Q: What does r²SCAN give for Ru interface diffusion at the Mo(110) ∥ TiN(111) CSL interface (Ti termination) (14:13 heterointerface supercell, azimuthal angle 0.8°, misfit strain of 0.2% and -2.7% accommodated in TiN) (remark: this method missed its lab check; an idealized interface)?
A: The migration barrier of the Ru_Mo–V_Mo complex in the [-111] direction is 1.44 eV and the migration barrier of the Ru_Mo–V_Mo complex in the [1-12] direction is 1.44 eV.